amorphous InGaZnO4 (cooled at 270 K/ps), Ga atom (with a share of the trapped electrons; neighbours O at 1.85, 1.92 and 1.95 Å; nearest metal In at 2.62 Å; 2.16 Å from the defect) at an O vacancy holding one H (charge -1; as H on metal; the missing O was bonded to 1 In, 1 Ga and 2 Zn; nearest metals Zn at 1.8 Å, In at 2.0 Å, Ga at 2.2 Å, Zn at 2.3 Å and In at 3.4 Å) by LAK on r2SCAN geometries (remark: such values missed their lab check; a learned potential made the glass; it may ionize in a larger cell; metals trap two of the electrons, and in HSE06 such forms are almost never as stable as charge +1; includes a lasting rearrangement of the glass) -> quadrupole coupling C_Q of ⁷¹Ga 18.7 MHz, field-gradient asymmetry η 0.68